First-principles data

- wurtzite gallium mononitride, (Ge_{Ga}–Ca_{Ga}) defect complex, charge +1, spin 1/2, about C1 symmetry, nucleus: N with 3 Ga at 1.96 to 1.98 Å and 1 Ca at 2.25 Å, with the most spin: DD-PBE0 on HSE06 geometries isotropic part of the nitrogen-14 hyperfine tensor 25.6 MHz, axial part b of the ¹⁴N hyperfine interaction (A∥ = a_iso + 2b) 34.2 MHz, e²Qq/h (¹⁴N) 3.59 MHz, Voronoi spin population of the atom 0.721 electrons
- oxygen interstitial (O_i) in the vicinity of the bixbyite In2O3(001)–amorphous Al2O3 interface, 0.0 Å into the amorphous Al2O3 from interface 2, bonded to 1 Al + 1 In + 1 O at charge +2, bonded to 4 In at charge -2: HSE06 hybrid DFT (remark: one site in one model; the defect moves or rebonds away from this site; its depth differs with its charge; this method missed its lab check) effective correlation energy U_eff at charge state 0 2.04 eV, effective correlation energy U_eff at charge state -1 -0.94 eV
- Si(100)-(2×1) with Br-saturated dimers (1 Br on each dimer Si), recoil ejection of Si from the surface, outward kick perpendicular to the surface on the Si atom (4 Si-Si surface bonds, 3.31 Å below the top atom), 1.18 nm² supercell at 0 K: r²SCAN+rVV10 on r²SCAN geometries (remark: the same calculation in r2SCAN missed its lab check on differences between elements' cohesive energies) neutral Si removal energy at frozen geometry 9.00 eV
- clean (100) surface of TiN, Zn atom (bonded to 2 C, and to N of the surface) of intact adsorbed ZnMe2, coverage = 0.86/nm2: r²SCAN+rVV10 internuclear distance of the zinc-carbon bond 1.98 angstrom, Zn–N(surf) bond length 2.07 angstrom, z − z(top heavy atom of the adsorbate-free surface) 2.0 angstrom
- diamond-cubic germanium [No. 227], (S_{Ge}–In_{Ge}) defect complex, lowest-energy configuration for each charge state: DD-r²SCAN lowest diagonal component of the elastic dipole tensor in its principal axes, for charge state -1 and a Fermi level at the valence band edge (positive if it swells the crystal) 0.4 eV, intermediate principal value of the elastic dipole tensor (positive = expansive) for charge state -1, Fermi level at the VBM 3.0 eV, maximum principal elastic dipole, charge -1, EF − E_VBM = 0 (positive for expansion) 14.6 eV
- 3C-carborundum [No. 216], Zn_{Si}, 3C polytype, charge 0, spin 1, about C3v symmetry, nucleus: Si with 4 C at 1.84 to 1.90 Å, 3.74 Å from the atom with the most spin, mean of 3 alike: HSE06 hybrid DFT (remark: the isotropic part lacks core polarization) ²⁹Si principal hyperfine coupling constant (smallest in magnitude) -0.55 MHz, ²⁹Si A-tensor principal component of second-largest magnitude -0.72 MHz, ²⁹Si principal hyperfine coupling constant of largest magnitude -2.58 MHz
- intermediate in the aqueous oxidation of the Si-Ge bond of SiH(GeH3)2-GeH3 (a cluster model of SiGe) by H2O2 with F⁻, 3 further explicit waters, etchant at 1 mol/L, its parts already together, multistep oxidation; at this point: adduct: B3LYP-D4/C-PCM length of the Si–Ge bond to the leaving group 2.406 angstrom, Si–O bond distance (new bond) 1.911 angstrom, entering group–reaction centre–leaving group bond angle 86 deg
- AlH(CH3)2(ads) → AlH(CH3)(ads) + CH3(ads) on RuAl(100) (Al termination, Cl precoverage 5.6 nm⁻²), A = 1.07 nm²: harmonic transition-state theory on r²SCAN+rVV10//rev-vdW-DF2 (remark: the same calculation in rev-vdW-DF2 missed its lab check on clean surfaces' barriers; the barrier may be too high, as the path starts above the reactants' lowest state; the search may have missed a lower arrangement of the layer; no saddle was found on the path) log10 of the forward rate coefficient in s⁻¹ at 200 °C 3.7, log10 of the forward rate coefficient in s⁻¹ at 300 °C 5.6, log10 of the forward rate coefficient in s⁻¹ at 400 °C 6.9, log10 of the backward rate constant in site⁻¹ s⁻¹ at 300 °C and unit coverages 6.6, log10 of the reactive sticking probability at 300 °C, assuming no blocking by the layer 0.0
- Be-substituted ZnO in the layered hexagonal phase, kept flat, with Be at 25% cation-site occupancy, film constrained in plane to the (0001) net of the wurtzite phase, equibiaxial strain 0%, alloy modeled by one Zn36Be12O48 SQS: r2SCAN meta-GGA (remark: the same calculation in HSE06 missed its lab check) calculated energy band gap (counting any defect levels) 2.13 eV
- (CH)_Se defect in isolated 1L 1T-HfSe2: r²SCAN+rVV10 (remark: depends on the cell's size; not checked against measurements) formation energy when neutral (from graphite, H2 gas and solid Se) 2.87 eV
- InAs [F-43m], in hydrostatic tension: r2SCAN meta-GGA effective elastic constant of the slowest sound wave at a mean linear strain of 12% 13.2 GPa
- amorphous TiSi2O6, one CO molecule, at one cell's bottleneck, in a ring of 2 Ti, 4 Si and 6 O atoms, centred 1.91 Å from the nearest atom of the undisturbed glass, closest contact O to O 2.55 Å, at the transition state: r²SCAN+rVV10 (remark: a learned potential made the glass) total Bader charge of the molecule -0.04 e, length of the intramolecular bond (r_intra) 1.138 angstrom, maximum displacement d_max of any glass atom 0.73 angstrom, deformation energy of the glass 0.39 eV